Simulation summary

crystal, space group, case, theory, relaxation volume change ΔV_rel on pairing [Å3], maximum displacement d_max of the host atoms [Å], QTAIM atomic charge q(Zr) [e], d_min(Zr-Cu) [Å], off-centre shift of zirconium relative to its lattice site [Å], QTAIM atomic charge q(C) [e]
copper (Cu), Fm-3m, "Zr_Cu-C_i pair, 108-site supercell, 4.10 Å apart, sharing 1 host neighbour, C beside 6 Cu", r²SCAN, 0.4, 0.17, 1.50, 2.61, 0.03, -0.94